* Al₂AsSb (space group R3m, no. 160): PBE volume 26.7 Å³ per atom
* Sc₂YInN₄ (space group Pmm2, no. 25): PET-OMat-S+D3(BJ) (machine-learned potential) (remark: without LO-TO splitting) highest zone-center phonon 594 cm⁻¹